Calculated properties

PBE gives Nb1 O6 Pb2 Zr1 (R3m, No. 160) a density ρ of 8.056 g/cm^3, an average distance from each atom to its closest neighbor of 2.152 Å, an a of 5.845 Å, a unit cell dimension c of 14.52 Å and a mean bond length between the Nb site and its 6 nearest neighbours of 2.035 Å.
PET-OMat-S (machine-learned potential) gives Pd1 Pt3 Si4 (Pm, No. 6) ((001) in-plane biaxial strain of -2.4%) a V/N of 14.9 Å^3/atom.